Simulation summary

Compound, Space group, Case, Functional, Result
wurtzite AlN, P63mc, "Co on Al's site, charge 0, spin 2, about Cs symmetry, nucleus: Al with 4 N at 1.89 to 1.91 Å, 3.06 Å from the atom with the most spin", DFT-HSE06, aluminum-27 nuclear quadrupole coupling eQV_zz/h 2.78 MHz; asymmetry parameter η 0.06; Voronoi spin population of the atom 0.010 electrons; spin-up minus spin-down s occupation in the atom's PAW sphere 0.002 electrons; atomic p spin population ρ_p (PAW sphere) 0.003 electrons; d-projected spin magnetization within the atom's PAW sphere 0.003 electrons
α-alumina, -, "nearest-neighbor Zn_{Al}–Va_{O} pair, charge +2, spin 1/2, about C1 symmetry, nucleus: Al with 6 O at 1.84 to 2.00 Å, 1.87 Å from the atom with the most spin", DFT-HSE06, aluminum-27 nuclear quadrupole coupling eQV_zz/h 2.33 MHz; asymmetry parameter η 0.59; Voronoi spin population of the atom -0.003 electrons; spin-up minus spin-down s occupation in the atom's PAW sphere -0.001 electrons; atomic p spin population ρ_p (PAW sphere) -0.001 electrons